Simulation summary

formula	system	theory	length of the new N-Ni bond in the product [Å]
(10-14) NiCl2	ligand transfer Cl* + Si(CH3)3(NMe2) → NMe2* + SiCl(CH3)3, which hands NMe2 to a top Ni atom (originally bonded to 5 Cl), simulation cell with a 1.44 nm² cross-section parallel to the surface	r2SCAN+rVV10	1.99